Simulation summary

ZrPdSb (zirconium palladium antimonide) (space group Pnma), neutral Pd_Zr center, 24-site supercell, all Δμ = 0 relative to the elemental phases | HSE (remark: doubtful: it includes the strain energy of another functional's geometry) | defect formation energy 1.02 eV
ordered Mg₀.₄Cd₀.₆S (space group Imm2), neutral V_Cd center (site 1 of 2), 30-site supercell, all Δμ = 0 relative to the elemental phases | r²SCAN | defect formation energy 4.78 eV
intermetallic Cu₇Al (space group Fm3̄m), neutral Hᵢ center, supercell of 32 atoms, under aluminum-rich conditions | r²SCAN | defect formation energy 0.49 eV
intermetallic ZrTiSn (space group P31m), neutral Ti_Zr center, 27-site supercell, all Δμ = 0 relative to the elemental phases | optB88-vdW (remark: doubtful: it includes the strain energy of another functional's geometry) | defect formation energy 0.64 eV
LaRh₂P₂ (lanthanum rhodium phosphide) (space group P3₂21), neutral La_Rh center (site 2 of 2), 30-site supercell, all Δμ = 0 relative to the elemental phases | GGA-PBEsol | defect formation energy 2.96 eV
HgCr2O4 (space group I41/amd), neutral H interstitial, 28-atom cell, from the pure elements | BEEF-vdW (remark: doubtful: it includes the strain energy of another functional's geometry) | defect formation energy 1.72 eV
intermetallic Rh₂PtIn (space group P4/mmm), neutral V_Pt center, 32-site supercell, all Δμ = 0 relative to the elemental phases | DFT-LDA (remark: doubtful: it includes the strain energy of another functional's geometry) | defect formation energy 2.17 eV
ordered HfS₀.₇₅Se₀.₇₅Te₀.₅ (space group P1), neutral Te_Se center (site 2 of 3), 24-site supercell, all Δμ = 0 relative to the elemental phases | r²SCAN (remark: doubtful: it includes the strain energy of another functional's geometry) | defect formation energy 1.01 eV
PtCu3 (space group C2/m), neutral Cu vacancy (site 2 of 3), 32-atom cell, Cu-rich | r2SCAN+D3(BJ)-ATM (remark: doubtful: it includes the strain energy of another functional's geometry) | defect formation energy 1.38 eV
Ca₂HfPt₇P₃ (calcium hafnium platinum phosphide) (space group I4̄m2), neutral P_Pt center (site 1 of 4), 26-site supercell, all Δμ = 0 relative to the elemental phases | r²SCAN | defect formation energy 2.36 eV
FeVP2O8F2 (space group P-1), neutral F vacancy, 28-atom cell, from the pure elements | r²SCAN | defect formation energy 3.59 eV
intermetallic Ta₂Mo₁₃ (space group P1̄), neutral V_Mo center (site 4 of 7), supercell of 30 atoms, under molybdenum-rich conditions | r²SCAN | defect formation energy 3.61 eV
intermetallic Ca₂Rh₃PtSn₄ (space group P4̄m2), neutral V_Rh center (5-fold site), 30-site supercell, all Δμ = 0 relative to the elemental phases | SCAN (remark: doubtful: it includes the strain energy of another functional's geometry) | defect formation energy 1.23 eV
intermetallic ZrIrRhIn (space group I4̄m2), neutral V_Ir center, 32-site supercell, all Δμ = 0 relative to the elemental phases | BEEF-vdW (remark: doubtful: it includes the strain energy of another functional's geometry) | defect formation energy 1.78 eV
CuCo2Te4 (space group I41/amd), neutral Cu interstitial, 28-atom cell, from the pure elements | r²SCAN | defect formation energy 0.88 eV
ordered ZnS₀.₃₇₅Se₀.₆₂₅ (space group R3m), neutral V_S center (site 1 of 3), 48-site supercell, all Δμ = 0 relative to the elemental phases | HSE | defect formation energy 3.98 eV